Computed values

According to GGA-PBEsol, the band of the antisymmetric Si-C stretch of CH3 bonded to Si (mixed with the rock of CH3 bonded to Si; skeletal bend at Si bonded to two C and two O; one mode per cell) at the reacting site after the step O-H* + SiMe3(OEt) → O-SiMe2(OEt)* + CH4 on α-cristobalite SiO2(101) with 4.9 single silanols per nm² (1.6 nm² cell) (remark: the product may have lower forms) has a mean bond length ⟨r⟩ of the stretching bonds of 1.851 Å.